At the r2SCAN+rVV10 level, (111)-oriented polar orthorhombic Hf0.5Zr0.5O2 (space group Pca2_1) between short-circuited (0001)-oriented ruthenium electrodes (6 cation planes thick, ordered alloy, hcp Ru strained to fit the film, abrupt single-domain model, polarization counted from cubic fluorite, with Hf in place of all the outermost cations at its top interface, polarized away from the top interface, planes counted from the interface that the polarization points away from) (remark: not checked against measurements) shows an average Bader charge of the cations in cation plane 1 of 2.57 e, an average Bader charge of the cations in cation plane 2 of 2.67 e, an average Bader charge of the cations in cation plane 3 of 2.67 e, an average Bader charge of the cations in cation plane 4 of 2.67 e, an average Bader charge of the cations in cation plane 5 of 2.67 e and an average Bader charge of the cations in cation plane 6 of 2.52 e.

At the r2SCAN+rVV10 level, a shorted capacitor of tetragonal (P4mm) PbZr0.5Ti0.5O3 (001) between Rh-ended RhAl(001) electrodes (16 cation planes thick, ending in (Zr,Ti)O2 below and PbO above, ordered alloy, CsCl-type RhAl strained to fit the film, abrupt single-domain model, polarized away from the top interface, planes counted from the interface that the polarization points away from) (remark: not checked against measurements; the electrode is strained by up to 5.2%) shows an average Bader charge of the cations in cation plane 1 of 1.34 e, an average Bader charge of the cations in cation plane 2 of 2.45 e, an average Bader charge of the cations in cation plane 3 of 1.40 e, an average Bader charge of the cations in cation plane 4 of 2.47 e, an average Bader charge of the cations in cation plane 5 of 1.40 e and an average Bader charge of the cations in cation plane 6 of 2.47 e.

According to r2SCAN+rVV10, a shorted capacitor of polar (Pca21) Hf0.5Zr0.5O2 (001) between Ti-ended TiN(111) electrodes (8 cation planes thick, ordered alloy, rock-salt TiN strained to fit the film, single domain, polarization counted from cubic fluorite, with Al in place of all the outermost cations and 1/2 O removed for each outermost cation at its top interface, polarized away from the top interface, planes counted from the interface that the polarization points away from) (remark: not checked against measurements; the film became distorted at an interface) has an average Bader charge of the cations in cation plane 1 of 1.97 e, an average Bader charge of the cations in cation plane 2 of 2.66 e, an average Bader charge of the cations in cation plane 3 of 2.67 e, an average Bader charge of the cations in cation plane 4 of 2.67 e, an average Bader charge of the cations in cation plane 5 of 2.67 e and an average Bader charge of the cations in cation plane 6 of 2.64 e.